rhombohedral InGa4As3Sb2 [R3m, rhombohedral] by HISS => average volume per atom 26 A^3/atom
tetragonal MgIn2GeN4 [I-42m, tetragonal] by DFT-r2SCAN => electron effective mass m* 0.14 mₑ
Li2PbGeS4 [I-42m] by PET-MAD-S 1.6 (machine-learned potential) => average volume per atom 21 A^3/atom
tetragonal Au2ZnGeS4 [I-42m, tetragonal], on the lattice of Ag2ZnGeS4 by DFT-r2SCAN => lowest optical phonon frequency at Γ (imaginary shown as negative) -62.93 cm^-1
orthorhombic Cs2CdTe2 [Ibam, orthorhombic], on the lattice of Fr2CdTe2 by DFT-r2SCAN => lowest optical phonon frequency at Γ (imaginary shown as negative) 35.52 cm^-1, average high-frequency dielectric constant 4.227, directionally averaged long-wavelength refractive index 2.056
cubic boron arsenate (BAsO4) [F-43m, cubic], on the lattice of BNbO4 by DFT-PBEsol (remark: doubtful: two programs disagree under PBEsol) => lowest optical phonon frequency at Γ (imaginary shown as negative) -83.99 cm^-1
NiFBr [P21/m] by DFT-r2SCAN => calculated electronic band gap 1.7 eV
orthorhombic SrCaPt2Ga [Imm2, orthorhombic], -1.5% biaxial strain in the (010) plane, other dimensions held by DFT-PBEsol => calculated electronic band gap 0.0 eV